Calculated properties

Formula, Symmetry, System, Theory, Remark, Result
SiO₂/Si₃N₄, -, N atom (bonded to 2 Si at 1.67 to 1.73 Å and 1 Al at 1.85 Å; bonded to the added Al; 2.9 Å into the amorphous Si3N4 from the interface) at a Si dangling bond (backed by three N) with Al in place of the Si (charge -3; spin moment 1 μB; 2.1 Å into the amorphous Si3N4 from the interface) in a stack, HSE06 ΔSCF, atoms' shifts narrowly missed their lab check; one small model of the interface; the mean of any spin-split line, N 1s CLS vs. mean BE inside defect-free a-Si₃N₄ -2.87 eV
ordered In₀.₁₂₅Al₀.₈₇₅N, "Cm, #8", "barium replacing indium (BaIn), atomically ordered alloy", HSE, a charge may not be stable; not checked against measurements, upper limit of the stable charge-state range 3 e
polar o-HfO₂ co-doped with cation-site Sc (3.12%) and anion-site H (1.56%), -, "zero stress, single Hf₃₁ScO₆₃H SQS, lowest-energy unconstrained switching path found, 32 f.u. reversed", r2SCAN+rVV10, not checked against measurements, polarisation switching barrier 59.4 meV per formula unit
extra Ir atom in amorphous SiOₓ with x = 1.75, -, "defect charge -1, energetically preferred site of each cell, arithmetic mean over cells", r²SCAN, this method missed its lab check; the glass is a bond-switching model, distance between Ir and the closest atom 2.24 Å
"Ru(CH₂CHCHCH₂)(CO)₃(ads) → Ru(CH₂CHCHCH₂)(CO)₂(ads) + CO(ads) on O-covered Ru(0001), initial O coverage 10.1 atoms nm⁻²", -, cell cross-section 1.59 nm^2, harmonic transition-state theory on r2SCAN+rVV10//rev-vdW-DF2, "the same calculation in rev-vdW-DF2 missed its lab check on clean surfaces' barriers; the barrier may be too high, as the path starts above the reactants' lowest state; the saddle has no imaginary mode on a rigid slab; may be too fast, as any rise to the separated fragments isn't counted", "log10 of the reactive sticking coefficient at 300 °C, neglecting site blocking by the layer 0.0"
amorphous Ga-Zn oxide (Ga:Zn = 1:5), -, "O atom (bonded to 4 Zn; 3.11 Å from the defect) at interstitial H (charge +1; as a hydroxyl; nearest metals Zn at 2.5 Å, Zn at 2.5 Å, Ga at 2.7 Å, Zn at 2.9 Å and Zn at 3.3 Å)", r²SCAN, such values missed their lab check; a learned potential made the glass, ¹⁷O quadrupolar coupling constant C_Q 3.07 MHz; electric field gradient asymmetry parameter 0.02
reaction Cu(P(CH3)3)Cp(g) + 1/2 CH3CH2OH(g) → Cu(s) + CpH(g) + P(CH3)3(g) + 1/2 CH3CHO(g), -, -, ωB97M(2) with measured sublimation enthalpies, the same calculation in ωB97M-V missed its lab check, reaction enthalpy at 298 K 0.66 eV
amorphous In-Ga oxide (In:Ga = 1:5), -, "O atom (bonded to 1 In and 2 Ga; 2.75 Å from the defect) at interstitial H (charge -1; as a hydroxyl; nearest metals Ga at 2.6 Å, Ga at 2.7 Å, Ga at 2.8 Å, Ga at 2.9 Å and Ga at 3.0 Å)", r²SCAN, "such values missed their lab check; a learned potential made the glass; metals trap two of the electrons, and in HSE06 such forms are almost never as stable as charge +1; includes a lasting rearrangement of the glass", ¹⁷O quadrupolar coupling constant C_Q 6.08 MHz; electric field gradient asymmetry parameter 0.40
(0001) face of β-Si₃N₄ bearing 6.0 OH and 6.0 NH per 100 Å², -, "reaction O-H* + Si2Cl6 → O-Si(SiCl3)Cl2* + HCl (first ligand exchange; SiCl3 = trichlorosilyl), slab area 1.50 nm² per cell", RPBE//r2SCAN+rVV10, "not checked against measurements; a more strongly bound state lies off this path; the gas binds more strongly elsewhere, from where a barrier would be higher", adsorption energy E_ads of the reactant (negative = exothermic) 0.24 eV
ruthenium silicide (RuSi), "Pm3̄m, #221", antimony replacing silicon (SbSi), RPBE on r2SCAN geometries, not checked against measurements, "defect formation energy of dissolved Sb, chemical potentials fixed by bulk Sb and bulk Si 2.82 eV"
hydrogen outdiffusion at the molybdenum (110) surface, -, "θ_H = 10.7 nm⁻² (6 atoms/cell), least-bound atom, IS: lowest minimum at depth 2.15–4.3 Å, FS: lowest subsurface minimum at depth ≤ 2.15 Å, rest of the adlayer still adsorbed", BEEF-vdW on rescaled rev-vdW-DF2 geometries, "not checked against measurements; not the effective barrier, as the route passes a lower minimum that would trap the atom", "energy of the saddle point relative to the starting site, without zero-point energy 0.32 eV"
amorphous Ga2O3, -, "Ga atom (with a share of the trapped electrons; neighbours O at 1.88, 1.89 and 1.95 Å; nearest metal Ga at 2.41 Å; 2.83 Å from the defect) at interstitial H (charge -1; as a hydroxyl; nearest metals Ga at 2.4 Å, Ga at 2.6 Å, Ga at 2.8 Å, Ga at 2.8 Å and Ga at 2.9 Å)", LAK on r2SCAN geometries, such values missed their lab check; a learned potential made the glass; metals trap two of the electrons, NQCC C_Q for Ga-71 22.9 MHz; electric field gradient asymmetry parameter 0.84
pristine Ir(111), -, "band of the antisymmetric deformation of CH3 bonded to N (the lower in wavenumber of 2 such; 2 modes per cell) at the reacting site before the step SiMe3* → SiMe2* + Me* (earlier: SiMe3(NMe2) dissociates at its bond to NMe2), supercell cross-section 1.0 nm²", GGA-PBEsol, such values missed their lab check in r2SCAN+rVV10, mean harmonic wavenumber weighted by IR intensity 1315 1/cm
added Zn atom in a-MgSiO₃, -, mean of per-cell minimum-energy sites, HSE06 on r2SCAN geometries, not checked against measurements; a learned potential made the glass, (0/2+) charge transition level above the VBM 3.85 eV
"HfO₂ (polar orthorhombic, No. 29) doped with Sc and Mo on 6.25% and 3.12% of the cation sites respectively", -, "0 GPa, Hf₂₉Sc₂MoO₆₄ quasirandom supercell, single configuration", r2SCAN+rVV10, -, cell volume per cation 33.00 Å^3; avg. polar displacement of anions vs. ideal fluorite lattice sites 0.282 Å
freestanding (101)-oriented rutile GeO₂ (P42/mnm) film 6 cation layers thick, -, "1 O per face swapped for 2 Cl each, both faces, 2×1 cell of area 46 Å²", one-shot HSE06 on r2SCAN+rVV10 orbitals and geometries, this method missed its lab check; the k-mesh can miss a band edge, ionisation energy from the bulk band edge (face with the higher vacuum level) 9.22 eV; ionization energy from the bulk VBM at the surface with the lower vacuum level 9.18 eV